DFT results

* Eu2Ca4Sn3Pb5 (C2): GGA-PBEsol net magnetization 0.99 μB/atom
* ClMoO₅PRb (P4/nmm, tetragonal), (1 0 0) surface plane, 9.7 Å thick film: SOGGA net magnetization 0.11 μB/atom